DFT results

Task: estimate the r2SCAN + T-matrix and Boltzmann transport result for a Li_i center in bromellite (BeO) (q = +1, w/o free-carrier scattering, directional avg.) (remark: this method missed its lab check on dopants that give free carriers; the defect's scattering is probably a little low).
Answer: lattice thermal conductivity at 300 K for a defect concentration of 1 × 10¹⁷ cm⁻³ 353 W/mK, lattice thermal conductivity at 300 K for a defect concentration of 1 × 10¹⁸ cm⁻³ 351 W/mK, lattice thermal conductivity at 300 K for a defect concentration of 1 × 10¹⁹ cm⁻³ 328 W/mK, lattice thermal conductivity κL (300 K, 1e20 defects/cm³) 233 W/mK and lattice thermal conductivity κL (300 K, 1e21 defects/cm³) 124 W/mK

Q: What does PBEsol (partly with r2SCAN force constants) + T-matrix and Boltzmann transport give for interstitial Si in C (space group Fd-3m) (neutral, 2 unpaired electrons) (remark: the same calculation in r2SCAN missed its lab check; leaves out scattering by the defect's spin or reorientation; rough, as it's largely extrapolated to long waves; from a small supercell, whose images affect the defect strongly)?
A: The lattice thermal conductivity κL (300 K, 1e21 defects/cm³) is 200 W/mK.

Task: estimate the r2SCAN + T-matrix and Boltzmann transport result for B on N's site in β-Si3N4 (space group P63/m) (2c (on the threefold axis) N site, neutral, B relaxed off the site, 1e20 defects/cm³) (remark: this method missed its lab check; this method makes the pure crystal's conductivity far too high).
Answer: 300 K lattice thermal conductivity k⊥c 99.3 W/mK and κph(300 K) along c 200 W/mK

Q: What does r2SCAN + T-matrix and Boltzmann transport give for As on N's site in wurtzite AlN (space group P63mc) (charge +1, 1 unpaired electron, no free-carrier scattering, 1e20 defects/cm³) (remark: this method missed its lab check on dopants that give free carriers; the defect's scattering is probably a little low; leaves out scattering by the defect's spin or reorientation)?
A: The 300 K lattice thermal conductivity k⊥c is 99.0 W/mK and the κph(300 K) along c is 103 W/mK.

Q: What does PBEsol (partly with r2SCAN force constants) + T-matrix and Boltzmann transport give for Ga on B's site in zinc-blende BP (space group F-43m) (neutral, 1e20 defects/cm³) (remark: the same calculation in r2SCAN missed its lab check)?
A: The phonon thermal conductivity at 300 K with the defect's mass mismatch but unchanged force constants is 179 W/mK and the phonon thermal conductivity at 300 K with defect-induced force-constant changes but no mass difference is 315 W/mK.

Task: estimate the HSE06 (partly with r2SCAN force constants) + T-matrix and Boltzmann transport result for a N_i center in cubic BAs (space group F-43m) (q = +1, without phonon-carrier scattering) (remark: the same calculation in r2SCAN missed its lab check on dopants that give free carriers; from a small supercell, whose images affect the defect strongly; rough, as an atom is too loosely held to be harmonic).
Answer: lattice thermal conductivity at 300 K for a defect concentration of 1 × 10¹⁷ cm⁻³ 1590 W/mK, lattice thermal conductivity at 300 K for a defect concentration of 1 × 10¹⁸ cm⁻³ 1320 W/mK, lattice thermal conductivity at 300 K for a defect concentration of 1 × 10¹⁹ cm⁻³ 566 W/mK, lattice thermal conductivity κL (300 K, 1e20 defects/cm³) 146 W/mK and lattice thermal conductivity κL (300 K, 1e21 defects/cm³) 47.7 W/mK

Q: What does PBEsol (partly with r2SCAN force constants) + T-matrix and Boltzmann transport give for interstitial Zn in 4H-SiC (space group P63mc) (4H polytype, charge +2, no free-carrier scattering, 1e20 defects/cm³, averaged over directions) (remark: the same calculation in r2SCAN missed its lab check on dopants that give free carriers; the defect's scattering is probably a little low)?
A: The lattice thermal conductivity at 300 K with a boundary scattering length of 20 nm is 22.6 W/mK, the lattice thermal conductivity at 300 K with a boundary scattering length of 100 nm is 45.1 W/mK and the lattice thermal conductivity at 300 K with a boundary scattering length of 1000 nm is 77.5 W/mK.

Q: What does HSE06 (partly with r2SCAN force constants) + T-matrix and Boltzmann transport give for an O_P center in InP (charge-neutral paramagnetic centers with 1 unpaired electron, N_def = 1×10^20 cm^-3) (remark: the same calculation in r2SCAN missed its lab check; leaves out scattering by the defect's spin or reorientation)?
A: The phonon thermal conductivity at 300 K with the defect's mass mismatch but unchanged force constants is 69.1 W/mK and the phonon thermal conductivity at 300 K with defect-induced force-constant changes but no mass difference is 46.5 W/mK.

Task: estimate the HSE06 (partly with r2SCAN force constants) + T-matrix and Boltzmann transport result for a C_Al center in AlAs (charge state -1, free-carrier scattering neglected, defect concentration 1 × 10²⁰ cm⁻³) (remark: the same calculation in r2SCAN missed its lab check on dopants that give free carriers; the defect's scattering is probably a little low; from a small supercell, whose images affect the defect strongly; the force constants are rough).
Answer: phonon thermal conductivity at 300 K with defect-induced force-constant changes but no mass difference 41.3 W/mK

Task: estimate the r2SCAN + T-matrix and Boltzmann transport result for a Sc_Ga center in GaInZnO4 (space group R3m) (ordered supercell, charge state 0, isotropic average) (remark: this method missed its lab check; the real, disordered material conducts heat much less well).
Answer: lattice thermal conductivity at 300 K for a defect concentration of 1 × 10¹⁷ cm⁻³ 24.8 W/mK, lattice thermal conductivity at 300 K for a defect concentration of 1 × 10¹⁸ cm⁻³ 24.8 W/mK, lattice thermal conductivity at 300 K for a defect concentration of 1 × 10¹⁹ cm⁻³ 24.7 W/mK, lattice thermal conductivity κL (300 K, 1e20 defects/cm³) 24.2 W/mK and lattice thermal conductivity κL (300 K, 1e21 defects/cm³) 20.9 W/mK

Q: What does PBEsol (partly with r2SCAN force constants) + T-matrix and Boltzmann transport give for As on Al's site in α-Al2O3 (space group R-3c) (charge +2, no free-carrier scattering, 1e20 defects/cm³, averaged over directions) (remark: the same calculation in r2SCAN missed its lab check on dopants that give free carriers; the defect's scattering is probably a little low)?
A: The lattice thermal conductivity at 300 K with a boundary scattering length of 20 nm is 11.0 W/mK, the lattice thermal conductivity at 300 K with a boundary scattering length of 100 nm is 17.5 W/mK and the lattice thermal conductivity at 300 K with a boundary scattering length of 1000 nm is 25.5 W/mK.

Task: estimate the HSE06 (partly with r2SCAN force constants) + T-matrix and Boltzmann transport result for a Sn_Al center in B3 AlP (q = +1, without phonon-carrier scattering) (remark: the same calculation in r2SCAN missed its lab check on dopants that give free carriers; the defect's scattering is probably a little low).
Answer: lattice thermal conductivity at 300 K for a defect concentration of 1 × 10¹⁷ cm⁻³ 105 W/mK, lattice thermal conductivity at 300 K for a defect concentration of 1 × 10¹⁸ cm⁻³ 101 W/mK, lattice thermal conductivity at 300 K for a defect concentration of 1 × 10¹⁹ cm⁻³ 83.3 W/mK, lattice thermal conductivity κL (300 K, 1e20 defects/cm³) 46.5 W/mK and lattice thermal conductivity κL (300 K, 1e21 defects/cm³) 15.8 W/mK

Task: estimate the PBEsol (partly with r2SCAN force constants) + T-matrix and Boltzmann transport result for In on Ge's site in rutile GeO2 (space group P42/mnm) (charge -1, no free-carrier scattering, 1e20 defects/cm³) (remark: the same calculation in r2SCAN missed its lab check on dopants that give free carriers; the defect's scattering is probably a little low).
Answer: 300 K lattice thermal conductivity k⊥c 29.1 W/mK and κph(300 K) along c 47.9 W/mK

Task: estimate the PBEsol (partly with r2SCAN force constants) + T-matrix and Boltzmann transport result for a Cu_Ga center in beta-Ga2O3 (1 × 10²⁰ neutral defects per cm³ on octahedral gallium sites, 2 unpaired spins each, mean over crystal directions) (remark: the same calculation in r2SCAN missed its lab check; leaves out scattering by the defect's spin or reorientation).
Answer: phonon thermal conductivity at 300 K with the defect's mass mismatch but unchanged force constants 17.0 W/mK and phonon thermal conductivity at 300 K with defect-induced force-constant changes but no mass difference 16.5 W/mK

Task: estimate the r2SCAN + T-matrix and Boltzmann transport result for vanadium replacing gallium in GaAs (charge q = 0, 2S = 2, n_def = 1×10²⁰ cm⁻³) (remark: this method missed its lab check; leaves out scattering by the defect's spin or reorientation).
Answer: phonon thermal conductivity at 300 K with the defect's mass mismatch but unchanged force constants 41.1 W/mK and phonon thermal conductivity at 300 K with defect-induced force-constant changes but no mass difference 34.3 W/mK

Q: What does r2SCAN + T-matrix and Boltzmann transport give for a Se_Ge center in Ge (charge-neutral) (remark: this method missed its lab check; rough, as its electronic state depends on the k-points; sensitive to a small gap between the defect's levels)?
A: The lattice thermal conductivity at 300 K for a defect concentration of 1 × 10¹⁷ cm⁻³ is 60.3 W/mK, the lattice thermal conductivity at 300 K for a defect concentration of 1 × 10¹⁸ cm⁻³ is 59.7 W/mK, the lattice thermal conductivity at 300 K for a defect concentration of 1 × 10¹⁹ cm⁻³ is 54.5 W/mK, the lattice thermal conductivity κL (300 K, 1e20 defects/cm³) is 35.5 W/mK and the lattice thermal conductivity κL (300 K, 1e21 defects/cm³) is 13.5 W/mK.

Task: estimate the HSE06 (partly with r2SCAN force constants) + T-matrix and Boltzmann transport result for a Si_Hf center in monoclinic HfO2 (neutral, Si relaxed off the site, 1e20 defects/cm³, axes a < b < c) (remark: the same calculation in r2SCAN missed its lab check; the host's anharmonic force constants fit less well than usual).
Answer: lattice thermal conductivity κ_lat in the [100] direction at 300 K 9.86 W/mK, lattice thermal conductivity along the b axis at 300 K 10.4 W/mK and lattice thermal conductivity perpendicular to the ab plane at 300 K 8.63 W/mK

Task: estimate the r2SCAN + T-matrix and Boltzmann transport result for a Sn_Ge center in zinc blende Ge0.5Si0.5 (ordered model, charge q = 0) (remark: this method missed its lab check; the real, disordered material conducts heat much less well).
Answer: lattice thermal conductivity at 300 K for a defect concentration of 1 × 10¹⁷ cm⁻³ 128 W/mK, lattice thermal conductivity at 300 K for a defect concentration of 1 × 10¹⁸ cm⁻³ 126 W/mK, lattice thermal conductivity at 300 K for a defect concentration of 1 × 10¹⁹ cm⁻³ 113 W/mK, lattice thermal conductivity κL (300 K, 1e20 defects/cm³) 71.2 W/mK and lattice thermal conductivity κL (300 K, 1e21 defects/cm³) 30.3 W/mK

Q: What does HSE06 (partly with r2SCAN force constants) + T-matrix and Boltzmann transport give for a Sb_Mg center in MgO (charge state +1, free-carrier scattering neglected, defect concentration 1 × 10²⁰ cm⁻³) (remark: the same calculation in r2SCAN missed its lab check on dopants that give free carriers; the defect's scattering is probably a little low)?
A: The lattice thermal conductivity at 300 K with a boundary scattering length of 20 nm is 15.2 W/mK, the lattice thermal conductivity at 300 K with a boundary scattering length of 100 nm is 22.1 W/mK and the lattice thermal conductivity at 300 K with a boundary scattering length of 1000 nm is 28.8 W/mK.

Task: estimate the r2SCAN + T-matrix and Boltzmann transport result for a K_In center in bixbyite In2O3 (space group Ia-3) (1 × 10²⁰ cm⁻³ defects in the -2 charge state on S6 indium sites, excluding phonon scattering by free carriers) (remark: this method missed its lab check on dopants that give free carriers; the defect's scattering is probably a little low; rough, as an atom is too loosely held to be harmonic).
Answer: phonon thermal conductivity at 300 K with defect-induced force-constant changes but no mass difference 10.9 W/mK

Q: What does PBEsol (partly with r2SCAN force constants) + T-matrix and Boltzmann transport give for an In_Ga center in GaN (isotropic average, with 1e20 neutral defects per cm³) (remark: the same calculation in r2SCAN missed its lab check)?
A: The phonon thermal conductivity at 300 K with the defect's mass mismatch but unchanged force constants is 163 W/mK and the phonon thermal conductivity at 300 K with defect-induced force-constant changes but no mass difference is 189 W/mK.

Q: What does PBEsol (partly with r2SCAN force constants) + Boltzmann transport (3- and 4-phonon and isotope scattering) give for zinc-blende CdTe (space group F-43m) (remark: well above measurements, though those samples conduct poorly)?
A: The lattice thermal conductivity at 300 K with a boundary scattering length of 20 nm is 1.37 W/mK, the lattice thermal conductivity at 300 K with a boundary scattering length of 100 nm is 2.60 W/mK and the lattice thermal conductivity at 300 K with a boundary scattering length of 1000 nm is 4.63 W/mK.

Task: estimate the PBEsol (partly with r2SCAN force constants) + T-matrix and Boltzmann transport result for a Mo_Si center in Si (neutral defect with 2 unpaired electrons) (remark: the same calculation in r2SCAN missed its lab check; leaves out scattering by the defect's spin or reorientation; rough, as it's largely extrapolated to long waves; from a small supercell, whose images affect the defect strongly).
Answer: lattice thermal conductivity κL (300 K, 1e21 defects/cm³) 21.2 W/mK